Calculations on CsTiTeSe [#9] with SevenNet-0 (machine-learned potential) yield a transverse speed of sound in a polycrystal of 0.894 km/s and an elastic Debye temperature of 87.53 K. With PET-OMat-S (machine-learned potential), we obtain for Nb4Co2Ag [#65] a transverse speed of sound in a polycrystal of 2.931 km/s and an elastic Debye temperature of 388.9 K. With DFT-HSE06, we obtain for La4AlGa3O12 [#2] a transverse speed of sound in a polycrystal of 3.676 km/s and an elastic Debye temperature of 539.2 K. With revPBE0, we obtain for Cs2MgBr3Cl [#71] a transverse speed of sound in a polycrystal of 1.379 km/s and an elastic Debye temperature of 136.2 K. Calculations on VMoNi8 [#83] with MACE-MPA-0 (machine-learned potential) yield a transverse speed of sound in a polycrystal of 3.150 km/s and an elastic Debye temperature of 465.2 K. With PET-OMAD-S (machine-learned potential), we obtain for Ta2Nb3VGe4 [Amm2] a transverse speed of sound in a polycrystal of 2.670 km/s and an elastic Debye temperature of 354.1 K. Calculations on Mg2TeS [#65] with DFT-r2SCAN (remark: doubtful: two programs disagree under PBEsol) yield a transverse speed of sound in a polycrystal of 2.102 km/s and an elastic Debye temperature of 229.8 K. Calculations on Ta5NbS8 [#6] with PET-MAD-S 1.6 (machine-learned potential) yield a transverse speed of sound in a polycrystal of 2.834 km/s and an elastic Debye temperature of 349.2 K.